Simulation summary

Formula, Case, Functional, Remark, Result
rutile SnO2, Ta_i, r2SCAN with HSE06 band edges, a lower state may be missing; an unsure finite-size correction, "zero-phonon energy for hole capture at a centre of charge +3 1.94 eV; lattice relaxation energy for hole capture by the +3 charge state 0.79 eV; mean phonon energy Eph for capture of a hole by the +3 charge state 58 meV; S (Huang–Rhys, lower bound) for h⁺ capture at q = +3 13.6; classical hole capture barrier (q = +3) 0.42 eV; PL band width W(300 K) for hole capture by the +3 state 0.56 eV"
Mo(CH2CHCH2)Cp(CO)2 adsorbed on Mo(110) precovered with 1.7 (Cp) per nm², 1.75 nm² cell, RPBE//rev-vdW-DF2, the same calculation in rev-vdW-DF2 missed its lab check on clean surfaces; an adsorbed state may be short-lived; it may split as it lands, adsorption energy relative to that on the clean surface (positive = destabilized) 0.62 eV
the aqueous cleavage of the Si-N bond of Si(OH)3-NHCH3 (a cluster model of SiCN) by water, "3 further explicit waters, in pure water, associative path", LC-ωPBE-D3(BJ)/SMD//B3LYP-D4, this method missed its lab check, "G_rel of the reactant complex (RC) at 25 °C, with the infinitely separated reactants set to zero 8.6 kJ/mol; free-energy difference at 25 °C (first intermediate, an adduct, minus separated reactants) 49.1 kJ/mol; ΔG of the second intermediate vs. separated reactants (adduct, 25 °C) -11.6 kJ/mol; relative Gibbs energy of TS3 (Si-N scission, 25 °C, separated reactants = 0) 3.7 kJ/mol; product-complex free energy at 25 °C, referenced to the free reactants -34.9 kJ/mol"
gas-phase reaction HfMeCl3 → HfMeCl2 + Cl, -, a collision-limit estimate on r2SCAN-D4//PBE0-D3(BJ), not checked against measurements, "upper-bound log10 k(p→∞) at 200 °C, with k in s⁻¹ -40.0; upper-bound log10 k(p→∞) at 300 °C, with k in s⁻¹ -29.9; upper-bound log10 k(p→∞) at 400 °C, with k in s⁻¹ -22.9"